First-principles data

According to r2SCAN+rVV10, ordered Sn0.1Si0.4Ge0.5 [R3m] (remark: doubtful: it includes the strain energy of another functional's geometry) has a formation energy of 0.06 eV/atom.